{"compound": "SnSi₃Ge₄", "space_group": "Fmm2", "system": "bismuth dopant on a tin site, 1 in every 4 substituted", "method": "GFN1-xTB (tight binding)", "calculated E_gap (HOMO-LUMO) [eV]": 0.000}
{"compound": "Mg₂Zn₃S₄Se", "space_group": "Cm", "system": "neutral vacancy on the magnesium sublattice (next to 3 S and 1 Se), supercell of 30 atoms", "method": "DD-r2SCANH", "calculated E_gap (HOMO-LUMO) [eV]": 0.000, "max. atomic spin moment m_s [Bohr magnetons]": 0.564}
{"compound": "In₄P₂AsSb", "space_group": "P-4m2", "system": "silicon dopant on an antimony site, 1 in every 4 substituted", "method": "DFT-HSE06", "calculated E_gap (HOMO-LUMO) [eV]": 0.000}
{"compound": "BeSb2", "space_group": "C2/c", "system": "Pb substituting for Sb (site 4 of 5), 6.25% Pb", "method": "DFT-HSE06", "calculated E_gap (HOMO-LUMO) [eV]": 0.000}
{"compound": "In2PAs", "space_group": "R3m", "method": "DFT-PBEsol", "remark": "doubtful: it relaxed to a cell whose proportions differ from the given one's by over 8%", "calculated E_gap (HOMO-LUMO) [eV]": 0.000}
{"compound": "BaCrS₂", "space_group": "P4/nmm", "method": "vdW-DF-C09", "calculated E_gap (HOMO-LUMO) [eV]": 0.030}
{"compound": "InGaBAs₃", "space_group": "P1", "method": "r2SCAN+rVV10", "calculated E_gap (HOMO-LUMO) [eV]": 0.195}
{"compound": "CaFeO2Cl", "space_group": "C2/m", "system": "neutral Ca-on-Fe antisite, 30-atom cell", "method": "DFT-HSE06", "remark": "not the ground state", "calculated E_gap (HOMO-LUMO) [eV]": 0.700, "net spin magnetic moment per cell [Bohr magnetons]": 24, "max. atomic spin moment m_s [Bohr magnetons]": 4.049}
{"compound": "MgZrNi₂Bi₂", "space_group": "Fdd2", "method": "DFT-PBEsol", "calculated E_gap (HOMO-LUMO) [eV]": 0.182}
{"compound": "CsIn₃", "space_group": "I-4m2", "method": "DFT-r2SCAN", "calculated E_gap (HOMO-LUMO) [eV]": 0.161}
{"compound": "Hg₇Se₂Te₅", "space_group": "P1", "system": "sulfur dopant on a tellurium site (site 2 of 5), 1 in every 10 substituted", "method": "HSEsol+SOC", "calculated E_gap (HOMO-LUMO) [eV]": 0.073}
{"compound": "Ca₃MgO₄", "space_group": "Pmmm", "system": "gold dopant on a magnesium site, 1 in every 4 substituted", "method": "DFT-HSE06", "calculated E_gap (HOMO-LUMO) [eV]": 1.820, "net spin magnetic moment per cell [Bohr magnetons]": 1, "max. atomic spin moment m_s [Bohr magnetons]": 0.497}